orthorhombic lithium silver copper bromide LiAg2CuBr4 (Pmn21) by r²SCAN+rVV10 shifted to the HSE06 gap => long-wavelength index of refraction 1.92, optical permittivity ε_opt 3.67, real refractive index (589 nm) 1.98, long-wavelength birefringence 0.039, birefringence at a wavelength of 589 nm 0.048, direct absorption onset at α = 1 μm⁻¹ 2.78 eV
tetragonal PaLaSi2O8 (I-4m2) by r²SCAN shifted to the HSE06 gap => long-wavelength index of refraction 1.90, optical permittivity ε_opt 3.61, real refractive index (589 nm) 1.94, long-wavelength birefringence 0.081, birefringence at a wavelength of 589 nm 0.086, Abbe value 30
monoclinic tantalum tungsten oxide Ta2W2O11 (C2) by r²SCAN shifted to the HSE06 gap => long-wavelength index of refraction 1.91, optical permittivity ε_opt 3.66, real refractive index (589 nm) 1.97, long-wavelength birefringence 0.051, birefringence at a wavelength of 589 nm 0.058, Abbe value 20
tetragonal barium gold oxide BaAu2O2 (I41/amd) by r²SCAN shifted to the HSE06 gap => long-wavelength index of refraction 2.41, optical permittivity ε_opt 5.80, real refractive index (589 nm) 2.57, long-wavelength birefringence 0.000, birefringence at a wavelength of 589 nm 0.021, direct absorption onset at α = 1 μm⁻¹ 2.70 eV
trigonal rubidium strontium mercury fluoride Rb3SrHg2F9 (P-3m1) by r²SCAN shifted to the HSE06 gap => long-wavelength index of refraction 1.53, optical permittivity ε_opt 2.33, real refractive index (589 nm) 1.54, long-wavelength birefringence 0.002, birefringence at a wavelength of 589 nm 0.003, Abbe value 42
rhombohedral ordered Mg0.5Hg0.5Se (R3m) by r²SCAN+rVV10 shifted to the HSE06 gap => long-wavelength index of refraction 2.60, optical permittivity ε_opt 6.75, real refractive index (589 nm) 2.73, long-wavelength birefringence 0.090, birefringence at a wavelength of 589 nm 0.003, direct absorption onset at α = 1 μm⁻¹ 1.14 eV
tetragonal cesium manganese antimonide CsMnSb (P4/nmm) by r²SCAN+rVV10 shifted to the HSE06 gap => long-wavelength index of refraction 2.84, optical permittivity ε_opt 8.08, real refractive index (589 nm) 3.62, long-wavelength birefringence 0.250, birefringence at a wavelength of 589 nm 0.528, direct absorption onset at α = 1 μm⁻¹ 1.65 eV
triclinic C7H8Cl3N4ORe (P-1) by r²SCAN+rVV10 shifted to the HSE06 gap => long-wavelength index of refraction 1.86, optical permittivity ε_opt 3.44, real refractive index (589 nm) 1.92, long-wavelength birefringence 0.113, birefringence at a wavelength of 589 nm 0.129, direct absorption onset at α = 1 μm⁻¹ 2.60 eV
monoclinic C4H8N10O6 (P21/c) by r²SCAN+rVV10 shifted to the HSE06 gap => long-wavelength index of refraction 1.81, optical permittivity ε_opt 3.29, real refractive index (589 nm) 1.88, long-wavelength birefringence 0.510, birefringence at a wavelength of 589 nm 0.572, Abbe value 16
monoclinic potassium yttrium plutonium oxide K3Y2PuO6 (C2/m) by r²SCAN shifted to the HSE06 gap => long-wavelength index of refraction 1.85, optical permittivity ε_opt 3.44, real refractive index (589 nm) 1.90, long-wavelength birefringence 0.111, birefringence at a wavelength of 589 nm 0.131, Abbe value 20
rhombohedral Ti3NbV2P6O24 (R3) by r²SCAN+U shifted to the HSE06 gap => long-wavelength index of refraction 1.94, optical permittivity ε_opt 3.76, real refractive index (589 nm) 1.67, long-wavelength birefringence 0.359, birefringence at a wavelength of 589 nm 0.181, direct absorption onset at α = 1 μm⁻¹ 1.28 eV
rhombohedral ordered Hg0.25Cd0.75Br2 (R-3m) by r²SCAN+rVV10 shifted to the HSE06 gap => long-wavelength index of refraction 2.04, optical permittivity ε_opt 4.17, real refractive index (589 nm) 2.11, long-wavelength birefringence 0.034, birefringence at a wavelength of 589 nm 0.035, Abbe value 21
triclinic C11H14N2OS (P-1) by r²SCAN+rVV10 shifted to the HSE06 gap => long-wavelength index of refraction 1.78, optical permittivity ε_opt 3.16, real refractive index (589 nm) 1.82, long-wavelength birefringence 0.135, birefringence at a wavelength of 589 nm 0.148, Abbe value 24
cubic ordered Mg0.25Cd0.75Te (P-43m) by r²SCAN+rVV10 shifted to the HSE06 gap => long-wavelength index of refraction 2.56, optical permittivity ε_opt 6.56, real refractive index (589 nm) 2.92, direct absorption onset at α = 1 μm⁻¹ 2.02 eV, calculated onset energy in excess of the band gap E_g 0.03 eV, direct absorption onset at α = 10 μm⁻¹ 3.14 eV
triclinic C22H18Cl2N2Pd (P-1) by r²SCAN+rVV10 shifted to the HSE06 gap => long-wavelength index of refraction 1.88, optical permittivity ε_opt 3.54, real refractive index (589 nm) 1.94, long-wavelength birefringence 0.362, birefringence at a wavelength of 589 nm 0.413, Abbe value 20
trigonal CoLaSeO6 (P312) by r²SCAN+U shifted to the HSE06 gap => long-wavelength index of refraction 2.04, optical permittivity ε_opt 4.16, real refractive index (589 nm) 2.09, long-wavelength birefringence 0.061, birefringence at a wavelength of 589 nm 0.073, Abbe value 29